DFT results

compound; symmetry; functional; result
Ag3Mg9La; C2/m; r2SCAN; "real part of the dielectric function at 633 nm -16; dielectric loss factor ε″ at 633 nm wavelength 18"
PbAg2K3Cl9; P-3m1; r²SCAN+rVV10; volume 28.0 Å3/atom
InAuPtBa; R3m; r2SCAN; "ħω_p 5.03 eV; r.m.s. Fermi speed 7.32 ×10⁵ m/s; resistivity–mean free path product (ρλ) 16.0 ×10⁻¹⁶ Ω m²; ħω_p,min 2.61 eV; largest principal plasma frequency 5.87 eV; ρ × λ (best axis) 12.3 ×10⁻¹⁶ Ω m²"
Co2FeTi3; P4/mmm; r2SCAN; DOS at EF 0.48 per eV per atom
AgY4TeSe2; P2/m; r²SCAN+rVV10; "real part of the dielectric function at 633 nm -1.7; dielectric loss factor ε″ at 633 nm wavelength 9.4"
Sc6CO2N2; C2/m; r2SCAN; E_form -2.20 eV atom⁻¹
Pd4LaSr2Ge4; Immm; r2SCAN; "Sr-4d N(EF) per eV per Sr atom 0.39; La-5d N(EF) per eV per La atom 0.54; La-4f N(EF) per eV per La atom 0.076; Pd-4d N(EF) per eV per Pd atom 0.26; Ge-4s N(EF) per eV per Ge atom 0.024; Ge-4p N(EF) per eV per Ge atom 0.55"
AgLa3O6; P2/m; r2SCAN; "first-order pressure coefficient of the electronic gap 20.9 meV/GPa; computed band gap volume deformation potential -2.37 eV; computed dE_g^dir/d ln V -2.47 eV; bulk modulus −V(∂P/∂V) 113 GPa"